{"formula": "B19 MoRh", "sg": "Pmma", "xc": "a learned potential", "minimum MLIP antisite pair formation energy (cells relaxed with the MLIP, not with DFT) [eV]": 0.90, "E(lowest other ordering) − E(crystal) from an ML potential (ML-relaxed cells without DFT relaxation, smallest cells only unless clearly negative in another) [meV/atom]": 79}
{"formula": "LiSrYS3", "sg": "C2/m", "case": "pair: Sr Y", "xc": "a learned potential", "minimum MLIP antisite pair formation energy (cells relaxed with the MLIP, not with DFT) [eV]": 0.73, "E(lowest other ordering) − E(crystal) from an ML potential (ML-relaxed cells without DFT relaxation, smallest cells only unless clearly negative in another) [meV/atom]": 39}
{"formula": "cubic Co3Ni13", "sg": "Im-3m", "xc": "a learned potential", "minimum MLIP antisite pair formation energy (cells relaxed with the MLIP, not with DFT) [eV]": -0.06, "E(lowest other ordering) − E(crystal) from an ML potential (ML-relaxed cells without DFT relaxation, smallest cells only unless clearly negative in another) [meV/atom]": -6}
{"formula": "orthorhombic N4Sc3Ti", "sg": "Cmmm", "case": "pair: Sc Ti", "xc": "a learned potential", "minimum MLIP antisite pair formation energy (cells relaxed with the MLIP, not with DFT) [eV]": -0.05, "E(lowest other ordering) − E(crystal) from an ML potential (ML-relaxed cells without DFT relaxation, smallest cells only unless clearly negative in another) [meV/atom]": -3}